First-principles data

* (110)-oriented SeTe₂Y₃ surface in I4/mmm, 8.9 Å thick: PBEsol D(E) averaged from about 0.2 eV below to about 0.2 eV above EF 0.518 states/eV per atom
* (100)-oriented Ni₂PdTi₂ surface in P4/mbm, 13.5 Å thick: AM05 D(E) averaged from about 0.2 eV below to about 0.2 eV above EF 0.769 states/eV per atom
* (001)-oriented C₃Cr₂Ti₂ surface in C2/m, 9.6 Å thick: r2SCAN D(E) averaged from about 0.2 eV below to about 0.2 eV above EF 0.455 states/eV per atom, DOS spin polarization near EF 38.37 %, largest on-site spin moment 2.101 μ_B
* (110)-oriented orthorhombic PtSi surface in Pnma, 4.5 Å thick: WC (remark: doubtful) D(E) averaged from about 0.2 eV below to about 0.2 eV above EF 0.400 states/eV per atom
* CuPd₂Zr, (100)-cut slab, approximately 8 Å in thickness, {110}-oriented in the parent tetragonal frame, gold in place of the outermost copper: vdW-DF3-opt1 D(E) averaged from about 0.2 eV below to about 0.2 eV above EF 0.828 states/eV per atom
* Mo₃Nb₂ in R3̄m: LDA D(E) averaged from about 0.2 eV below to about 0.2 eV above EF 0.587 states/eV per atom
* CaRhCoP2 in I-4m2, (100) surface, 7.8 Å film: optPBE-vdW D(E) averaged from about 0.2 eV below to about 0.2 eV above EF 0.469 states/eV per atom, largest on-site spin moment 0.000 μ_B
* (112̄0)-oriented IrLaZn surface in P6̄m2, 10.8 Å thick: HSEsol D(E) averaged from about 0.2 eV below to about 0.2 eV above EF 0.383 states/eV per atom
* (010)-oriented Ge₃MoSiW surface in Cm, 9.8 Å thick: HSEsol D(E) averaged from about 0.2 eV below to about 0.2 eV above EF 0.449 states/eV per atom
* (110)-oriented GdMg₃ surface in Fm3̄m, 7.7 Å thick: r2SCAN (remark: not the ground state; doubtful) D(E) averaged from about 0.2 eV below to about 0.2 eV above EF 0.662 states/eV per atom
* Ag₂GeSr₂, (010)-cut slab, around 12 Å in thickness, indices relative to the ordered structure's axes: r2SCAN D(E) averaged from about 0.2 eV below to about 0.2 eV above EF 0.417 states/eV per atom
* (100)-oriented HfRh₂Y₂ surface in P4/mbm, 13.9 Å thick: r2SCAN D(E) averaged from about 0.2 eV below to about 0.2 eV above EF 0.918 states/eV per atom
* (100)-oriented IrSiZr surface in Pnma, 6.5 Å thick: HSE06 D(E) averaged from about 0.2 eV below to about 0.2 eV above EF 0.510 states/eV per atom
* (001)-oriented β-LiSn surface, 17.1 Å thick: optB88-vdW D(E) averaged from about 0.2 eV below to about 0.2 eV above EF 0.440 states/eV per atom
* (0001)-oriented AuCu₂Sn₄ surface in R3̄m, 8.9 Å thick: r2SCAN+D3(BJ) D(E) averaged from about 0.2 eV below to about 0.2 eV above EF 0.405 states/eV per atom
* (001)-oriented Ca₅Pd₂ surface in C2/c, 11.3 Å thick: LDA D(E) averaged from about 0.2 eV below to about 0.2 eV above EF 0.594 states/eV per atom